Simulation summary

Compound  Symmetry  Theory  Result
orthorhombic BaAl2Si2  Cmcm, No. 63  r²SCAN  elastic constant (C44) 34.5 GPa; elastic constant (C55) 48.3 GPa; elastic constant (C66) 22.2 GPa
monoclinic RhIr2Pt2  C2/m, No. 12  r²SCAN  elastic constant (C44) 182 GPa; elastic constant (C55) 141 GPa; elastic constant (C66) 185 GPa; elastic constant (C15) 31.1 GPa; elastic constant (C25) -1.1 GPa; elastic constant (C35) -27.9 GPa